{"compound": "AgMn2AlTe4", "space_group": "I-4", "method": "derived from the RPA on the spins' coupling (on r²SCAN+U's orbitals)", "energy gain of the best antiparallel spin arrangement over parallel alignment in the random phase approximation [meV per magnetic atom]": 30}
{"compound": "Fe2ScF9", "space_group": "P-3m1", "method": "derived from the RPA on the spins' coupling (on r²SCAN+U's orbitals)", "energy gain of the best antiparallel spin arrangement over parallel alignment in the random phase approximation [meV per magnetic atom]": 54}
{"compound": "FeWCl5", "space_group": "Ama2", "method": "derived from the RPA on the spins' coupling (on r²SCAN+U's orbitals)", "energy gain of the best antiparallel spin arrangement over parallel alignment in the random phase approximation [meV per magnetic atom]": 217}
{"compound": "Ni2Fe2O3(TeO3)2", "space_group": "P321", "method": "derived from the RPA on the spins' coupling (on r²SCAN+U's orbitals)", "energy gain of the best antiparallel spin arrangement over parallel alignment in the random phase approximation [meV per magnetic atom]": 123}
{"compound": "K2Na4Co2O5", "space_group": "P42/mnm", "method": "derived from the RPA on the spins' coupling (on r²SCAN+U's orbitals)", "energy gain of the best antiparallel spin arrangement over parallel alignment in the random phase approximation [meV per magnetic atom]": 74}
{"compound": "CrMoO3", "space_group": "#148", "method": "derived from the RPA on the spins' coupling (on r²SCAN+U's orbitals)", "energy gain of the best antiparallel spin arrangement over parallel alignment in the random phase approximation [meV per magnetic atom]": 298}
{"compound": "Ga2Mo4O9", "space_group": "P-3c1", "method": "derived from the RPA on the spins' coupling (on r²SCAN+U's orbitals)", "energy gain of the best antiparallel spin arrangement over parallel alignment in the random phase approximation [meV per magnetic atom]": 417}
{"compound": "VTe (vanadium monotelluride)", "space_group": "#194", "method": "derived from the RPA on the spins' coupling (on r²SCAN+U's orbitals)", "energy gain of the best antiparallel spin arrangement over parallel alignment in the random phase approximation [meV per magnetic atom]": 140}
{"compound": "La6Cr6O17", "space_group": "C2", "method": "derived from the RPA on the spins' coupling (on r²SCAN+U's orbitals)", "energy gain of the best antiparallel spin arrangement over parallel alignment in the random phase approximation [meV per magnetic atom]": 182}
{"compound": "SrLaFe2HO5", "space_group": "#123", "method": "derived from the RPA on the spins' coupling (on r²SCAN+U's orbitals)", "energy gain of the best antiparallel spin arrangement over parallel alignment in the random phase approximation [meV per magnetic atom]": 315}
{"compound": "Fe2O2(OH)2·H2O", "space_group": "#4", "method": "derived from the RPA on the spins' coupling (on r²SCAN+U's orbitals)", "energy gain of the best antiparallel spin arrangement over parallel alignment in the random phase approximation [meV per magnetic atom]": 155}
{"compound": "CaCuO2", "space_group": "P4/mmm", "method": "derived from the RPA on the spins' coupling (on r²SCAN+U's orbitals)", "energy gain of the best antiparallel spin arrangement over parallel alignment in the random phase approximation [meV per magnetic atom]": 257}
{"compound": "Mn(NH2)2", "space_group": "#122", "method": "derived from the RPA on the spins' coupling (on r²SCAN+U's orbitals)", "energy gain of the best antiparallel spin arrangement over parallel alignment in the random phase approximation [meV per magnetic atom]": 81}